Calculations on WZ Zn0.67Mg0.33O(0001) between N-terminated WN(0001) plates with no voltage across them (abrupt-interface single-domain slab with 8 cation planes, minority cations forming ordered zigzag chains, film lattice imposed in plane on NiAs-type WN) with LDA on r2SCAN+rVV10 geometries (remark: the same calculation in r2SCAN+rVV10 missed its lab check; an electrode reconstructed; carriers spilled into the film in r2SCAN+rVV10, so barriers and fields reflect a pinned band edge, not the interface; includes any change in the interface's bonding) yield an n-type SBH difference between polarization states (away from minus toward the electrode) of 0.55 eV.

With TASK on r2SCAN+rVV10 geometries, we obtain for a zero-bias junction of w-Al0.67Sc0.33N(0001) with Ti-terminated TiN(111) on both sides (8 cation planes thick, ordered alloy with zigzag chains of the rarer cation, rock-salt TiN strained to fit the film, abrupt single-domain model, with W in place of the metal of the electrode's first plane at its top interface, at the bottom electrode) (remark: the same calculation in r2SCAN+rVV10 missed its lab check; the electrode is strained by up to 5.6%; an electrode reconstructed; includes any change in the interface's bonding) an n-type SBH difference between polarization states (away from minus toward the electrode) of -1.14 eV.

Calculations on a VN(110)/Pca2_1-Hf0.5Zr0.5O2(001)/VN(110) heterostructure under short-circuit boundary conditions (8 cation planes thick, ordered alloy, rock-salt VN strained to fit the film, single domain, polarization counted from cubic fluorite) with spin-polarized r2SCAN+rVV10 on geometries relaxed without spin (remark: the same calculation in r2SCAN+rVV10 missed its lab check; the electrode is strained by up to 6.4%; an electrode reconstructed; an interface reacted; includes any change in the interface's bonding) yield an n-type SBH difference between polarization states (away from minus toward the electrode) of 0.16 eV.

Calculations on WZ ZnO(0001) between N-terminated MoN(0001) plates with no voltage across them (idealized single-domain stack with sharp interfaces, film of 8 cation planes, its in-plane lattice imposed on MoN (NiAs prototype)) with LDA on r2SCAN+rVV10 geometries (remark: the same calculation in r2SCAN+rVV10 missed its lab check; an electrode reconstructed; carriers spilled into the film in r2SCAN+rVV10, so barriers and fields reflect a pinned band edge, not the interface; includes any change in the interface's bonding) yield an n-type SBH difference between polarization states (away from minus toward the electrode) of 0.52 eV.

Calculations on a shorted capacitor of polar (Pca21) Hf0.5Zr0.5O2 (001) between Mo(110) electrodes (8 cation planes thick, ordered alloy, bcc Mo strained to fit the film, abrupt single-domain model, polarization counted from cubic fluorite, with W in place of the metal of the electrode's first plane at its top interface, at the top electrode) with TASK on r2SCAN+rVV10 geometries (remark: the same calculation in r2SCAN+rVV10 missed its lab check; includes any change in the interface's bonding) yield an n-type SBH difference between polarization states (away from minus toward the electrode) of -0.53 eV.

Calculations on a short-circuited W(110)/HfO2(001)/W(110) capacitor with a polar Pca2_1 film (8 cation planes thick, bcc W strained to fit the film, abrupt single-domain model, polarization counted from cubic fluorite, with 1 O added for each outermost cation at its top interface, at the bottom electrode) with PBEsol on r2SCAN+rVV10 geometries (remark: the same calculation in r2SCAN+rVV10 missed its lab check; includes any change in the interface's bonding) yield an n-type SBH difference between polarization states (away from minus toward the electrode) of -0.51 eV.

With PBEsol on r2SCAN+rVV10 geometries, we obtain for a zero-bias junction of w-Zn0.67Mg0.33O(0001) with N-terminated VN(111) on both sides (monodomain ordered-alloy ferroelectric (zigzag minority-cation chains) 8 cation layers thick, B1 VN constrained to its in-plane lattice, abrupt interfaces) (remark: the same calculation in r2SCAN+rVV10 missed its lab check; an electrode reconstructed; a band edge may be pinned at the Fermi level; includes any change in the interface's bonding) an n-type SBH difference between polarization states (away from minus toward the electrode) of -0.40 eV.

With PBEsol on r2SCAN+rVV10 geometries, we obtain for a w-Al0.67Sc0.33N(0001) capacitor (Mo(110) electrodes, shorted, V = 0) (8 cation planes thick, ordered alloy with zigzag chains of the rarer cation, bcc Mo strained to fit the film, single domain, with Si in place of all the outermost cations at its top interface, at the top electrode) (remark: the same calculation in r2SCAN+rVV10 missed its lab check; an interface reacted; includes any change in the interface's bonding) an n-type SBH difference between polarization states (away from minus toward the electrode) of -1.16 eV.

Calculations on a shorted capacitor of polar (Pca21) ZrO2 (001) between Pt(111) electrodes (8 cation planes thick, fcc Pt strained to fit the film, abrupt single-domain model, polarization counted from cubic fluorite) with PBEsol with a finer k-mesh on r2SCAN+rVV10 geometries (remark: the same calculation in r2SCAN+rVV10 missed its lab check; the electrode is strained by up to 5.3%; an electrode reconstructed; includes any change in the interface's bonding) yield an n-type SBH difference between polarization states (away from minus toward the electrode) of -0.40 eV.

Calculations on a short-circuited CoSi2(001)/Hf0.5Zr0.5O2(001)/CoSi2(001) capacitor with a ferroelectric Pca2_1 film and Si-terminated electrodes (8 cation planes thick, ordered alloy, fluorite-type CoSi2 strained to fit the film, abrupt single-domain model, polarization counted from cubic fluorite, with 1/2 O removed and 1/2 N added for each outermost cation at its top interface, at the bottom electrode) with LDA on r2SCAN+rVV10 geometries (remark: the same calculation in r2SCAN+rVV10 missed its lab check; the electrode is strained by up to 5.1%; includes any change in the interface's bonding) yield an n-type SBH difference between polarization states (away from minus toward the electrode) of 0.02 eV.

With RPBE on r2SCAN+rVV10 geometries, we obtain for a w-ZnO(0001) capacitor (Ag(111) electrodes, shorted, V = 0) (8-cation-layer film, fcc Ag electrodes strained to the film's lattice, monodomain, sharp interfaces) (remark: the same calculation in r2SCAN+rVV10 missed its lab check; sensitive to the k-mesh; a band edge is near the Fermi level in r2SCAN+rVV10, so carriers may spill into the film; includes any change in the interface's bonding) an n-type SBH difference between polarization states (away from minus toward the electrode) of 0.31 eV.

With PBEsol with a finer k-mesh on r2SCAN+rVV10 geometries, we obtain for a shorted capacitor of tetragonal (P4mm) PbZr0.5Ti0.5O3 (001) between Ru(0001) electrodes (11 cation planes thick, ending in PbO, ordered alloy, hcp Ru strained to fit the film, single domain) (remark: the same calculation in r2SCAN+rVV10 missed its lab check; an interface reacted; includes any change in the interface's bonding) an n-type SBH difference between polarization states (away from minus toward the electrode) of -0.58 eV.

With r2SCAN+rVV10, we obtain for FE BaTiO3 (tetragonal, P4mm, (001) orientation) between the Ru-terminated faces of two RuAl(001) electrodes shorted together (film: 17 cation layers, termination: BaO, electrodes: RuAl (CsCl prototype) strained to the film, model: abrupt single-domain) (remark: this method missed its lab check; the electrode is strained by up to 5.9%; carriers spilled into the film in r2SCAN+rVV10, so barriers and fields reflect a pinned band edge, not the interface; electrons in the film probably pin an interface's barrier; includes any change in the interface's bonding) an n-type SBH difference between polarization states (away from minus toward the electrode) of 0.21 eV.

Calculations on a short-circuited Zr(0001)/HfO2(001)/Zr(0001) capacitor with a polar Pca2_1 film (film thickness: 8 cation planes, electrodes: hcp Zr strained to the film, interfaces: abrupt, single domain, P reference: cubic fluorite) with TASK on r2SCAN+rVV10 geometries (remark: the same calculation in r2SCAN+rVV10 missed its lab check; the electrode is strained by up to 7.1%; an electrode reconstructed; includes any change in the interface's bonding) yield an n-type SBH difference between polarization states (away from minus toward the electrode) of -0.18 eV.

Calculations on a polar o-phase (Pca21) Hf0.5Zr0.5O2(001) capacitor with VO2-terminated SrVO3(001) top and bottom electrodes shorted together (8 cation planes thick, ordered alloy, cubic perovskite SrVO3 strained to fit the film, abrupt single-domain model, polarization counted from cubic fluorite) with PBEsol on r2SCAN+rVV10 geometries (remark: the same calculation in r2SCAN+rVV10 missed its lab check; the electrode is strained by up to 6.8%; an electrode reconstructed; sensitive to spin; includes any change in the interface's bonding) yield an n-type SBH difference between polarization states (away from minus toward the electrode) of -0.35 eV.

With PBEsol with a finer k-mesh on r2SCAN+rVV10 geometries, we obtain for a shorted capacitor of polar (Pca21) Hf0.5Zr0.5O2 (001) on Ti-ended TiN(111) and under Mo(110) (8 cation planes thick, ordered alloy, rock-salt TiN and bcc Mo strained to fit the film, abrupt single-domain model, polarization counted from cubic fluorite, at the bottom electrode) (remark: the same calculation in r2SCAN+rVV10 missed its lab check; includes any change in the interface's bonding) an n-type SBH difference between polarization states (away from minus toward the electrode) of 0.54 eV.

With r2SCAN+rVV10, we obtain for a zero-bias junction of w-Al0.86Sc0.14N(0001) with N-terminated VN(111) on both sides (monodomain ordered-alloy ferroelectric (zigzag minority-cation chains) 8 cation layers thick, B1 VN constrained to its in-plane lattice, abrupt interfaces) (remark: this method missed its lab check; an electrode reconstructed; includes any change in the interface's bonding) an n-type SBH difference between polarization states (away from minus toward the electrode) of -0.18 eV and an effective screening length of -0.006 Å.

Calculations on a shorted capacitor of wurtzite Al0.67Sc0.33N (0001) between Pt(111) electrodes (8 cation planes thick, ordered alloy with zigzag chains of the rarer cation, fcc Pt strained to fit the film, abrupt single-domain model, with W in place of the metal of the electrode's first plane at its top interface, at the top electrode) with RPBE on r2SCAN+rVV10 geometries (remark: the same calculation in r2SCAN+rVV10 missed its lab check; an electrode reconstructed; includes any change in the interface's bonding) yield an n-type SBH difference between polarization states (away from minus toward the electrode) of -0.79 eV.

Calculations on a short-circuited Ru(0001)/Hf0.5Zr0.5O2(111)/Ru(0001) capacitor with a polar Pca2_1 film (6 cation planes thick, ordered alloy, hcp Ru strained to fit the film, abrupt single-domain model, polarization counted from cubic fluorite, with Ta in place of the metal of the electrode's first plane at its top interface, at the top electrode) with PBEsol with a finer k-mesh on r2SCAN+rVV10 geometries (remark: the same calculation in r2SCAN+rVV10 missed its lab check; an electrode reconstructed; includes any change in the interface's bonding) yield an n-type SBH difference between polarization states (away from minus toward the electrode) of 0.01 eV.

With r2SCAN+rVV10, we obtain for a shorted capacitor of wurtzite Al0.86B0.14N (0001) between N-ended TaN(111) electrodes (8 cation planes thick, ordered alloy with zigzag chains of the rarer cation, rock-salt TaN strained to fit the film, single domain) (remark: this method missed its lab check; an electrode reconstructed; an interface reacted; includes any change in the interface's bonding) an n-type SBH difference between polarization states (away from minus toward the electrode) of -0.72 eV and an effective screening length of -0.022 Å.

With TASK on r2SCAN+rVV10 geometries, we obtain for a shorted FeCAP made of (001)-oriented Pca21 ZrO2 and (111)-oriented, titanium-terminated TiN electrodes (8 cation planes thick, rock-salt TiN strained to fit the film, abrupt single-domain model, polarization counted from cubic fluorite, with 1/2 O removed for each outermost cation at its top interface, at the top electrode) (remark: the same calculation in r2SCAN+rVV10 missed its lab check; a band edge is near the Fermi level in r2SCAN+rVV10, so carriers may spill into the film; electrons in the film probably pin an interface's barrier; includes any change in the interface's bonding) an n-type SBH difference between polarization states (away from minus toward the electrode) of 0.90 eV.

Calculations on a shorted FeCAP made of (001)-oriented Pca21 Hf0.5Zr0.5O2 and (111)-oriented, titanium-terminated TiN electrodes (8 cation planes thick, ordered alloy, rock-salt TiN strained to fit the film, abrupt single-domain model, polarization counted from cubic fluorite, with Y in place of all the outermost cations and 1/2 O removed for each outermost cation at its top interface, at the top electrode) with LDA on r2SCAN+rVV10 geometries (remark: the same calculation in r2SCAN+rVV10 missed its lab check; includes any change in the interface's bonding) yield an n-type SBH difference between polarization states (away from minus toward the electrode) of 1.17 eV.

With PBEsol on r2SCAN+rVV10 geometries, we obtain for a short-circuited Ru(0001)/HfO2(111)/Ru(0001) capacitor with a polar Pca2_1 film (6 cation planes thick, hcp Ru strained to fit the film, abrupt single-domain model, polarization counted from cubic fluorite, with 1/2 H added for each outermost cation at its top interface, at the top electrode) (remark: the same calculation in r2SCAN+rVV10 missed its lab check; includes any change in the interface's bonding) an n-type SBH difference between polarization states (away from minus toward the electrode) of 0.01 eV.

With spin-polarized r2SCAN+rVV10 on geometries relaxed without spin, we obtain for the Pd(111)/Al0.67Sc0.33N(0001)/Pt(111) capacitor, listed top to bottom, with wurtzite Al0.67Sc0.33N, short-circuited (8 cation planes thick, ordered alloy with zigzag chains of the rarer cation, fcc Pt and fcc Pd strained to fit the film, abrupt single-domain model, at the top electrode) (remark: the same calculation in r2SCAN+rVV10 missed its lab check; includes any change in the interface's bonding) an n-type SBH difference between polarization states (away from minus toward the electrode) of 0.27 eV.